Calculated properties

Ca2CoIrO6 [P2_1/c, #14], (010) surface plane, outermost layer O, subsurface O, pattern: 2 of 2 that end so / r2SCAN+U / outward relaxation of surface O atoms relative to the slab center: -0.11 Å
Mn3Au11 [C2/m], (100) surface, ending in 2 Au over 2 Au and MnAu / r2SCAN meta-GGA / atom-projected moment m of the Mn atoms closest to the surface: 4.38 μ_B
ZnSnAsP [I2_12_12_1, #24], Li_Zn / r2SCAN with HSE06 band edges / acceptor level (0/-1) above E_v: 0.02 eV / acceptor level (0/-1) below E_c: 1.12 eV
PaCl5 [C2/c, #15], (010) surface plane, outermost layer Cl, subsurface 2 Cl, from the bulk band edges / r2SCAN+rVV10 / electron affinity (EA): 5.7 eV
BaS2 [C2/c, #15], N_S / r2SCAN+rVV10 with HSE06 band edges / zero-phonon energy for hole capture at a centre of charge -1: 1.88 eV / Franck–Condon shift for hole capture at charge -1: 0.66 eV / average vibrational quantum for hole capture by a center of charge -1: 36 meV / classical energy barrier for hole capture by multiphonon emission at charge -1: 0.57 eV / E_em (radiative h⁺ capture, initial charge -1): 1.22 eV / spectral width of the emission at T = 300 K (h⁺ capture, initial q = -1): 0.47 eV
YFe2B2 [I4/mmm, #139], (101) surface plane, outermost layer B, subsurface Fe / r2SCAN meta-GGA / mean in-plane tensile surface stress: 0.5 N/m
CsCl-type CsI, (100) surface plane, outermost layer a half layer of I, subsurface Cs, from the bulk band edges / r2SCAN+rVV10 / electron affinity (EA): 2.5 eV [measured: CsI (Pm-3m): electron affinity = 0.1 eV]
GaVO4 [C2/m, #12], (001) surface plane, outermost layer 2 O, subsurface GaO / r2SCAN meta-GGA / outward relaxation of surface O atoms relative to the slab center: 0.05 Å
CdIn4P4S [R3m, #160], (01-120) surface plane, outermost layer CdIn4P4S, subsurface CdIn4P4S, from the bulk band edges / HSE06 hybrid DFT / VBM depth below vacuum: 5.5 eV
ordered Sr0.5Ca0.5O [R-3m, #166], (10-17) surface plane, outermost layer a half layer of Sr, subsurface O / r2SCAN meta-GGA / energy of occupied surface states above the valence band maximum: 0.11 eV / lowest empty surface level below the bottom of the conduction band: 1.29 eV / mean in-plane tensile surface stress: 0.8 N/m
KY(SeO3)2 [Pnma, #62], (101) surface plane, outermost layer O, subsurface 2 K / r2SCAN meta-GGA / surface energy γ: 0.3 J/m2
L12 TiPt3 [Pm-3m, #221], (100) surface plane, outermost layer a half layer of Pt, subsurface TiPt / r2SCAN meta-GGA / mean in-plane tensile surface stress: 2.4 N/m